Simulation summary

full-Heusler TiFe2Ge (Fm-3m), on the lattice of TiFe2Si; BEEF-vdW; magnetization M: 0.00 μB per atom
Ti2MoCr (Fm-3m); DFT (PBEsol) (remark: not the ground state; doubtful: two programs disagree under PBEsol); magnetization M: 0.51 μB per atom
Fe3Cu4Ga (P4/mmm), using the Fe3Co4Ga cell parameters; HISS; magnetization M: 1.24 μB per atom
FePd2Cu (Fmmm); r2SCAN meta-GGA; magnetization M: 0.98 μB per atom
VPt2Se4Te2 (C2/m); SCAN+rVV10; magnetization M: 0.20 μB per atom
CuNiO2 (C2/m), ε_biax = -1% in the (001) plane; r2SCAN meta-GGA (remark: doubtful); magnetization M: 0.25 μB per atom
Ce3FeN (Pm-3m); DFT (PBEsol) (remark: not the ground state); magnetization M: 0.30 μB per atom
Mn2Co3Al (Cmmm); DFT (PBEsol); magnetization M: 1.34 μB per atom
FeIrCu2 (P4mm); r2SCAN meta-GGA (remark: not the ground state); magnetization M: 0.80 μB per atom
InGaAlVAs4 (Pm); r2SCAN0; magnetization M: 0.25 μB per atom
Co4Ti3Al (Im-3m); PBEsol+SOC; magnetization M: 0.28 μB per atom
tetragonal Fe2B (I4/mcm); DFT (PBEsol); magnetization M: 1.08 μB per atom; vs observed: saturation moment per atom 1.27 μB (CuAl2 type)
Mo2AlSb3 (P-4m2); optB88-vdW; magnetization M: 0.17 μB per atom
Cu2MoBr6 (R-3), +2.4% biaxial strain in the (0001) plane; r2SCAN+D3(BJ); magnetization M: 0.22 μB per atom
NbAgCo2Ni2 (Imm2); PBEsol+SOC; magnetization M: 0.22 μB per atom
Ba2SrRuO6 (R-3); r2SCAN meta-GGA (remark: not the ground state); magnetization M: 0.20 μB per atom